Simulation summary

At the HSE06 hybrid DFT level, MgCa3Si4O12 (Ia-3) shows a computed energy gap of 6.70 eV.
According to HSE06 hybrid DFT, AlZn2SbTe2 (Cc) (carriers: holes) has a HSE06 hole effective mass along the lightest direction of 0.43 m₀, a HSE06 hole effective mass along the heaviest direction of 0.49 m₀, an assured hole DOS mass mdh calculated with the HSE06 hybrid functional of 0.62 m₀, a hole Fermi surface complexity factor (HSE06) of 1.6, an assured Nv*K* for holes (HSE06) of 1.6 and a smallest HSE06-calculated vertical energy distance from the hole band to the next band near the VB edge of 0.01 eV.
According to r2SCAN+rVV10, Na2Sr3YCuZn4Si5 (R3m) has a formation energy from the elements of -0.43 eV/atom.
At the r2SCAN meta-GGA level, In4Ba5Se3 (I4/mmm) shows a net magnetic moment μ of 0.00 μ_B/atom.
According to G0W0 with the Wannier-Mott model (from r2SCAN), beryllium telluride (BeTe) (F-43m) (remark: with the binding by the Wannier-Mott model) has a G0W0-BSE energy of the first direct exciton of 5.01 eV.
According to r2SCAN meta-GGA, the L21 AlTiFe2 (110) surface has a surface energy per unit area of 2.11 J/m².
According to r2SCAN+rVV10, BeZnHg2Te4 (I-42m) has a net magnetic moment μ of 0.00 μ_B/atom.
At the r2SCAN+rVV10 level, the LaBa4SbSe4 (001) surface (I4/m) shows a surface energy per unit area of 0.47 J/m².